Computed values

## ordered Hf0.5Zr0.5O2 (space group P21, no. 4), Ar_{i} center, an ordered alloy
DD-RSH-CAM results
remark: the guest may have taken a host atom's site; this charge state isn't settled
shortest Ar–Hf bond length, q = +2: 2.45 Å